Computed values

| compound | case | theory | remark | result |
|---|---|---|---|---|
| gaseous VI | name: vanadium monoiodide | B2GP-PLYP-D3(BJ)//ωB97X-D3(BJ) | not checked against measurements; a ground state's spin is unsure; probably a little low, as the bonds to iodine come out too short | anion vertical detachment energy 1.28 eV |
| gaseous RhCp(CO)(OH2) | name: aqua(carbonyl)(cyclopentadienyl)rhodium | PBE0-D3(BJ)//ωB97X-D3(BJ) | not checked against measurements; lacks the spin-orbit correction | anion vertical detachment energy (the anion is in loosely held pieces) 2.18 eV |
| gaseous RuMeCl | name: chloro(methyl)ruthenium | r2SCAN-D4//ωB97X-D3(BJ) | not checked against measurements | anion vertical detachment energy 1.99 eV |
| gaseous Pt(OAc) | name: (acetato)platinum | ωB97M-V//ωB97X-D3(BJ) | not checked against measurements; unsure, as CCSD(T) disagrees | anion vertical detachment energy (the anion is rearranged) 2.48 eV |
| gaseous Fe(PF3) | name: (trifluorophosphine)iron | CCSD(T)//ωB97X-D3(BJ) | not checked against measurements; spin-contaminated | anion vertical detachment energy 1.51 eV |
| gaseous Al(NH3) | name: amminealuminium | B2GP-PLYP-D3(BJ)//ωB97X-D3(BJ) | not checked against measurements | anion vertical detachment energy (the anion is in loosely held pieces) 0.46 eV |
| gaseous HfCp2F2 | name: bis(cyclopentadienyl)difluorohafnium | ωB97M-V//ωB97X-D3(BJ) | not checked against measurements; more diffuse functions might bind the anion more; the ion is at best metastable | anion vertical detachment energy 0.14 eV |
| gaseous Zr(NEt2) | name: (diethylamido)zirconium | r2SCAN-D4//ωB97X-D3(BJ) | not checked against measurements | anion vertical detachment energy 0.67 eV |
| gaseous MoH2Cl4 | name: tetrachlorodihydridomolybdenum | B2GP-PLYP-D3(BJ)//ωB97X-D3(BJ) | not checked against measurements | anion vertical detachment energy (the anion is rearranged) 3.10 eV |
| gaseous BH3(thf) | name: trihydrido(tetrahydrofuran)boron | PBE0-D3(BJ)//ωB97X-D3(BJ) | not checked against measurements; the ion is at best metastable | anion vertical detachment energy (the anion is in loosely held pieces) 0.45 eV |
| gaseous Ta(OEt) | name: ethoxotantalum | CCSD(T)//ωB97X-D3(BJ) | not checked against measurements | anion vertical detachment energy 0.45 eV |
| gaseous CF3COF | name: trifluoroacetyl fluoride | PBE0-D3(BJ)//ωB97X-D3(BJ) | not checked against measurements | anion vertical detachment energy 1.98 eV |
| gaseous ZrBr | name: zirconium monobromide | PBE0-D3(BJ)//ωB97X-D3(BJ) | not checked against measurements | anion vertical detachment energy 1.04 eV |
| gaseous N2O | name: nitrous oxide | PBE0-D3(BJ)//ωB97X-D3(BJ) | not checked against measurements; the ion is at best metastable | anion vertical detachment energy 1.75 eV |
| gaseous RuF3(OH) | name: trifluoro(hydroxo)ruthenium | r2SCAN-D4//ωB97X-D3(BJ) | not checked against measurements | anion vertical detachment energy 3.67 eV |
| gaseous CoCl(CO)3 | name: tricarbonylchlorocobalt | PBE0-D3(BJ)//ωB97X-D3(BJ) | not checked against measurements | anion vertical detachment energy 2.45 eV |